First-principles data

[PET-MAD-S 1.6 (machine-learned potential)] LaCu2Si2 (I4/mmm), (100) surface, 4.1 Å film: surface formation energy = 1.46 J/m^2
[RPBE] orthorhombic platinum digermanide (PtGe2) (#58), (1 1 0)-oriented surface, 12.7 Å thin film (remark: doubtful: it includes the strain energy of another functional's geometry): surface formation energy = 0.74 J/m^2
[PBEsol] cubic SnPtCdLi(1 1 0) surface (#216), 9.2 Å thin film: surface formation energy = 0.82 J/m^2
[SevenNet-l3i5 (machine-learned potential)] rhombohedral SnInAu(0001) surface (#166), 15.3 Å thin film: surface formation energy = 0.26 J/m^2
[LDA] cubic SnRh(0 0 1) surface (#198), 5.1 Å thin film: surface formation energy = 1.25 J/m^2
[SevenNet-l3i5 (machine-learned potential)] ZnWO4 (P2/c), (001) surface, 5.0 Å film: surface formation energy = 0.68 J/m^2
[PET-MAD-S 1.6 (machine-learned potential)] trigonal GaInBAs3(11-20) surface (#156), 3.9 Å thin film: surface formation energy = 0.32 J/m^2
[r2SCAN] trigonal Al2SrSi2(10-11) surface (#164), 13.0 Å thin film (remark: doubtful: it includes the strain energy of another functional's geometry): surface formation energy = 0.63 J/m^2